Simulation summary

At the r2SCAN+rVV10 level, amorphous IGTO (In:Sn:Ga = 39:38:23) (remark: a learned potential made the glass) shows a Cahill minimum lattice thermal conductivity at 300 K of 0.94 W/(m K), a high-temperature k_min from the Cahill model of 1.1 W/(m K), a longitudinal speed of sound of 5.13 km/s and a transverse acoustic velocity of 2.59 km/s.
At the r2SCAN+rVV10 level, amorphous hafnium aluminum titanium oxide (Hf₀.₅₉Al₀.₃₄Ti₀.₀₇O₁.₈₃) (remark: a learned potential made the glass) shows a mass density (ρ) of 7.35 g/cc.